DFT results

As2 Bi1 Cd4 K4 Sb1 (I4mm), (110)-plane biaxial strain: -3.6%, cell clamped out of plane by AM05 -> energy relative to the unstrained cell 16.52 meV/atom, mean in-plane stress, positive in tension -2.755 GPa
Ti6MoFe intermetallic (I4/mmm) by EAM (force field) -> volume 16.5 Å³/atom
tantalum iridium oxide (TaIr3O8) (R-3) by PBEsol -> bulk modulus 318 GPa
tungsten vanadium chromium nitride (W3VCrN5) (R3m), P = 1.5 GPa by HSE12s (remark: not the ground state) -> net moment 0.47 μB/atom
Cl3 Si1 (R-3), biaxial ε∥ = -0.8%, (0001) plane by r2SCAN+D3(BJ) -> mean electron mass 1.41 m_e
Sn4GeSi3 (P3m1), at 2 GPa by PBEsol -> calculated band gap 0.00 eV
Ta4Mo3 intermetallic (C2/m) by r2SCAN -> volume 16.9 Å³/atom
Ba1 Ca1 Pb1 Se4 Sr1 (P1) by PET-MAD-S 1.6+D3(BJ) (machine-learned potential) -> bulk modulus 48 GPa
Pb7S6Se (R-3) by B3PW91 -> calculated band gap 1.39 eV
TiPt2S3Se3 (R3) by r2SCAN+rVV10 -> energy of formation -0.74 eV/atom
CrAl2 (Pnma), no spin by r2SCAN -> volume 13.5 Å³/atom
CrZn intermetallic (P4/nmm), ferromagnetic alignment by r2SCAN -> volume 12.7 Å³/atom
rubidium zinc gold telluride (RbZnAuTe2) (Cmme), biaxial ε∥ = +2.4%, (010) plane by CHGNet 0.3.0 (machine-learned potential) -> energy relative to the unstrained cell 2.148 meV/atom, mean in-plane stress, positive in tension 0.376 GPa
AlB2-type CrB2 (P6/mmm) by PBEsol+DMFT -> calculated band gap 0.00 eV; vs observed: band gap 0 eV (a metal, no gap)
InAl5As3Bi3 (P3m1) by HSE06 -> calculated smallest direct gap 0.212 eV
Al6 S1 Se5 (P3m1), biaxial ε∥ = -1.5%, (0001) plane by HSE06+D3 -> lattice constant a 3.648 Å, lattice constant c 25.16 Å, density 3.372 g/cm³, mean distance to the nearest neighbour 2.402 Å, shortest distance from Se to its first shell of neighbours 2.416 Å, longest distance from Se to its first shell of neighbours 2.416 Å